Computed values

[PBEsol+D3] LuCu2Si2 in No. 139: density of states within about 0.2 eV of the Fermi energy = 0.208 states/eV per atom
[DFT-r2SCAN] Ir2Co2NiAl5 in No. 10: heat of formation = -0.75 eV/atom
[DFT-HSE06] SnGeTe2 in No. 6, Pb dopant on a Ge site (Pb_Ge) (site 2 of 2), substituted fraction x = 1/8 (remark: doubtful: it includes the strain energy of another functional's geometry): energy of substitution = -0.81 eV
[PET-MAD-S 1.6 (machine-learned potential)] Pb8Se3S5 in No. 10: VRH shear modulus G = 22.96 GPa, modulus of elasticity (Hill average) = 60.16 GPa, highest phonon frequency at q = 0 for the cell used in the calculation = 202.8 cm^-1, isotropic Poisson ratio (VRH) = 0.310, longitudinal sound velocity vl (polycrystalline) = 3.298 km/s, polycrystalline shear wave velocity = 1.730 km/s
[MS0] HfTiCu in No. 129: calculated band gap Eg = 0.00 eV
[DFT-r2SCAN] Nb4Mo, (110) film, about 10 Å thick ({310} on the underlying cubic axes), with Ni for the outermost Nb: work function = 4.16 eV
[DFT-r2SCAN] Mo3S5Te, I dopant on a S site (I_S) (site 3 of 5) in a sheet, substituted fraction x = 1/15: lattice parameter a = 3.271 Å, length of lattice vector b = 16.86 Å, thickness between the outermost atoms = 4.130 Å, ⟨d⟩ from the doped site to its 3 NNs = 2.873 Å, areal strain based on area per atom = 1.341 %
[SOGGA11] SrAu2AlSn in No. 129 (remark: doubtful): density of states within about 0.4 eV of the Fermi energy = 0.411 states/eV per atom
[DFT-PBEsol] Y2TeS in No. 194: softest optical mode frequency at q = 0 (negative if unstable) = 78.23 cm^-1
[DFT (LDA)] ZnRu15Si16 in No. 225: density of states within about 0.4 eV of the Fermi energy = 0.230 states/eV per atom
[WC] Zr6Ru5Pd(001) surface in No. 71, 20.7-Å-thick slab: work function = 3.67 eV
[SOGGA] Tl3TiOF5 in No. 1, Sb dopant on a Ti site (Sb_Ti), substituted fraction x = 1/4: net spin magnetization integrated over the cell = 1 μ_B, maximum local spin moment = 0.263 μ_B
[DFT-PBEsol] Ga4NP3 in Pmm2, Se substituting for P (site 2 of 2), 1 in 12: density of states within about 0.4 eV of the Fermi energy = 0.100 states/eV per atom
[DFT-PBEsol] ScZrRuFe in F-43m, (110) surface, 6.7 Å film: magnetization M = 0.37 μ_B/atom
[DFT-PBEsol] Co2Pd3Mn4 in No. 12: lattice parameter a = 10.75 Å, length of lattice vector b = 3.811 Å, length of lattice vector c = 5.933 Å, calculated density = 9.313 g/cm^3, mean NN distance = 2.460 Å, lattice parameter β (conventional cell) = 105.5 °
[DFT-HSE06] CaV2O6 in C2/c, (001) surface, 11.1 Å film: surface energy σ = 0.57 J/m^2